Compound	Space group	System	Method	Remark	ΔM_tot per vacancy [Bohr magnetons]
Sr2BeN2	I4/mmm	neutral N vacancy	DFT-r2SCAN	-	0.00
1T-HfS2	P-3m1	neutral S vacancy	r2SCAN+rVV10	-	0.00
SmNbN₂	Pnma	neutral N vacancy	DFT-r2SCAN	4f moments left out	0.00
MgTi3N4	C2/m	neutral N vacancy	DFT-r2SCAN	-	0.00
K3AsSe3	P213	neutral As vacancy	r2SCAN+rVV10	-	1
Ti₃Pd	P4/mmm	neutral Pd vacancy	DFT-r2SCAN	-	1.24
RbMgAuS₂	Cmme	neutral S vacancy	DFT-r2SCAN	-	0.00
cubic pyrochlore scandium pyrogermanate	-	neutral O vacancy	DFT-r2SCAN	-	0.00
Sr3CaS4	Cmmm	neutral S vacancy	DFT-r2SCAN	-	0.00
Pr2MnN3	Immm	neutral N vacancy	r2SCAN+rVV10	4f moments left out	0.00
ErTa₂N₄	Cmcm	neutral N vacancy	DFT-r2SCAN	4f moments left out	0.00
SmTiGe	P4/nmm	neutral Ti vacancy	DFT-r2SCAN	4f moments left out	1.6